Computed values

Task: estimate the r2SCAN+D3(BJ) result for Ti_Hf⁰ in HfTiS₂Se₂ [#12] (supercell size: 36 atoms, reference: pure elements).
Answer: E_f 0.89 eV

Q: What does DFT (PBEsol) give for a neutral In vacancy (site 2 of 2) in PtPd12In3 [P4/mmm] (32-atom cell, from the pure elements)?
A: The E_f is 3.63 eV.

Task: estimate the mBEEF result for V_Au⁰ in Heusler ScAu₂Al (supercell size: 32 atoms, reference: pure elements) (remark: doubtful: it includes the strain energy of another functional's geometry).
Answer: E_f 1.40 eV

Task: estimate the MACE-MPA-0+D3(BJ) (machine-learned potential) result for a neutral Rb-on-K antisite in Rb2KAu3Bi2 [R-3m] (32-atom cell, from the pure elements).
Answer: E_f -0.11 eV

Task: estimate the r2SCAN meta-GGA result for V_Co⁰ in Rh₃CoGa₄ [#123] (supercell size: 32 atoms, reference: pure elements) (remark: doubtful).
Answer: E_f 0.27 eV

Task: estimate the PET-OMat-S (machine-learned potential) result for V_N⁰ (site 2 of 4) in In₃AlN₄ [#31] (supercell size: 32 atoms, reference: pure elements).
Answer: E_f 1.75 eV

Task: estimate the DFT (PBEsol) result for Oᵢ⁰ in NaO₂Br [#14] (supercell size: 32 atoms, reference: pure elements).
Answer: E_f -0.35 eV

Q: What does N12 give for V_Y⁰ in BaYCuNiO₅ [#99] (supercell size: 36 atoms, reference: pure elements) (remark: doubtful: it includes the strain energy of another functional's geometry)?
A: The E_f is 10.64 eV.